{"compound": "bare Pt(111)", "system": "reaction Ru(cymene)(chd) → Ru(chd)* + cymene* (Ru(cymene)(chd) = (1,3-cyclohexadiene)(p-cymene)ruthenium), 1.07 nm² cell, gas at 10 Pa", "method": "transition-state theory on rev-vdW-DF2//r²SCAN+rVV10", "remark": "this method missed its lab check on sticking probabilities; crowded by its periodic images; from a constrained structure, not a true saddle; its electronic state is in doubt; the adsorbed molecule has a nearly broken bond; with estimated vibrations", "Arrhenius activation energy of the reaction from the adsorbed state (250 °C) [eV]": 0.60, "log10 of the rate constant of the reaction from the adsorbed state in s⁻¹ (250 °C)": 6.8, "log10 of the forward rate per site in s⁻¹, ignoring the reverse reaction (250 °C)": 4.1}
{"compound": "bare W(110) slab", "system": "reaction Hf(NEtMe)4 → C12H31HfN4* + H* (by C-H scission; Hf(NEtMe)4 = tetrakis(ethylmethylamido)hafnium) at a full inhibitor layer of aniline (bound by aniline → C6H6N* + ½ H2; 2.7 per nm²), less one molecule per cell,, 1.48 nm² supercell, gas pressure 10 Pa", "method": "transition-state theory on r²SCAN+rVV10", "remark": "not checked against measurements; an unconfirmed saddle; with estimated vibrations", "Arrhenius activation energy of the reaction from the adsorbed state (250 °C) [eV]": 0.31, "log10 of the prefactor of the reaction from the adsorbed state in s⁻¹ (250 °C)": 9.4, "log10 of the rate constant of the reaction from the adsorbed state in s⁻¹ (250 °C)": 6.4, "log10 of the reverse rate constant in s⁻¹ (250 °C)": 2.5, "log10 of the reaction probability per collision (250 °C)": -3.3}
{"compound": "bare Ru(0001) slab", "system": "reaction HfCl4 → HfCl3* + Cl* at a full inhibitor layer of 1-hexene (bound by BuCHCH2 → C6H11* + ½ H2; 4.4 per nm²), less one molecule per cell,, 1.57 nm² supercell, gas pressure 10 Pa", "method": "transition-state theory on rev-vdW-DF2//r²SCAN+rVV10", "remark": "not checked against measurements; from a constrained structure, not a true saddle; the inhibitors move aside, over an unknown barrier; the top may be a constrained point on the way into the layer; with estimated vibrations", "Arrhenius activation energy of the reaction from the adsorbed state (250 °C) [eV]": 0.66, "log10 of the rate constant of the reaction from the adsorbed state in s⁻¹ (250 °C)": 6.0, "log10 of the reverse rate constant in s⁻¹ (250 °C)": 3.3, "log10 of the forward rate per site in s⁻¹, ignoring the reverse reaction (250 °C)": -1.7}
{"compound": "Si0.5Ge0.5(100)-(2×1), with one H on each dimer atom", "system": "reaction Ge-H* + HfCp(NMe2)3 → Ge-Hf(C5H5)(NMe2)2* + HNMe2 (HfCp(NMe2)3 = (cyclopentadienyl)tris(dimethylamido)hafnium), 1.22 nm² cell, gas at 10 Pa", "method": "transition-state theory on rev-vdW-DF2//r²SCAN+rVV10", "remark": "this method missed its lab check on sticking probabilities; one random arrangement of the alloy", "Arrhenius activation energy of the reaction from the adsorbed state (250 °C) [eV]": 0.24, "log10 of the rate constant of the reaction from the adsorbed state in s⁻¹ (250 °C)": 10.3, "log10 of the reverse rate constant in s⁻¹ (250 °C)": 11.6, "log10 of the reaction probability per collision (250 °C)": -3.7}
{"compound": "methyl-functionalized amorphous SiO2 (model of SiOCH) with 2.8 Si-CH3/nm² and 1.4 OH/nm²", "system": "reaction O-H* + Ir(MeCp)(chd) → O-Ir(chd)* + MeCpH (Ir(MeCp)(chd) = (1,3-cyclohexadiene)(methylcyclopentadienyl)iridium), 1.45 nm² supercell, gas pressure 10 Pa", "method": "transition-state theory on r²SCAN+rVV10", "remark": "this method missed its lab check on sticking probabilities; one patch of a glass that a learned potential made; the slab may have a lower form", "Arrhenius activation energy of the reaction from the adsorbed state (250 °C) [eV]": 1.43, "log10 of the prefactor of the reaction from the adsorbed state in s⁻¹ (250 °C)": 12.7, "log10 of the rate constant of the reaction from the adsorbed state in s⁻¹ (250 °C)": -1.1, "log10 of the reverse rate constant in s⁻¹ (250 °C)": 7.4, "log10 of the reaction probability per collision (250 °C)": -13.3}
{"compound": "clean TiN (100) facet", "system": "reaction [C4H10O3P]* + Mo(CO)6 → [C4H10O3P]Mo(CO)5* + CO at a full inhibitor layer of butylphosphonic acid (bound by BuPO3H2 → PC4H10O3* + ½ H2; 5.6 per nm²), 1.78 nm² supercell, gas pressure 10 Pa", "method": "transition-state theory on r²SCAN+rVV10", "remark": "not checked against measurements; from a constrained structure, not a true saddle; with estimated vibrations", "Arrhenius activation energy of the reaction from the adsorbed state (250 °C) [eV]": 7.25, "log10 of the prefactor of the reaction from the adsorbed state in s⁻¹ (250 °C)": 10.6, "log10 of the rate constant of the reaction from the adsorbed state in s⁻¹ (250 °C)": -59.2, "log10 of the reaction probability per collision (250 °C)": -73.7}
{"compound": "bare Cu(111) slab", "system": "reaction [C6H5O]* + HfCl4 → Cl* + [C6H5O]HfCl3 at a full inhibitor layer of phenol (bound by phenol → C6H5O* + ½ H2; 4.7 per nm²), 1.48 nm² supercell, gas pressure 10 Pa", "method": "transition-state theory on rev-vdW-DF2//r²SCAN+rVV10", "remark": "not checked against measurements; a lower path may exist; from a constrained structure, not a true saddle; the top may be a constrained point on the way into the layer; with estimated vibrations", "Arrhenius activation energy of the reaction from the adsorbed state (250 °C) [eV]": 1.11, "log10 of the rate constant of the reaction from the adsorbed state in s⁻¹ (250 °C)": 2.4, "log10 of the reverse rate constant in s⁻¹ (250 °C)": -4.0, "log10 of the reaction probability per collision (250 °C)": -11.8}
{"compound": "bare C54-TiSi2(001) slab", "system": "reaction C5H13O2Si* + H2O → C5H14O2Si + OH* at a full inhibitor layer of trimethoxy(propyl)silane (bound by Si(nPr)(OMe)3 → SiC5H13O2* + CH3O*; 1.3 per nm²), 1.57 nm² supercell, gas pressure 10 Pa", "method": "transition-state theory on r²SCAN+rVV10", "remark": "this method missed its lab check on layers' densities and losses; the slab has a lower form", "Arrhenius activation energy of the reaction from the adsorbed state (250 °C) [eV]": 0.61, "log10 of the prefactor of the reaction from the adsorbed state in s⁻¹ (250 °C)": 12.3, "log10 of the rate constant of the reaction from the adsorbed state in s⁻¹ (250 °C)": 6.4, "log10 of the reverse rate constant in s⁻¹ (250 °C)": 5.6, "Arrhenius activation energy of desorption of the gaseous product (250 °C) [eV]": 1.40, "log10 of the prefactor of desorption of the gaseous product in s⁻¹ (250 °C)": 20.7}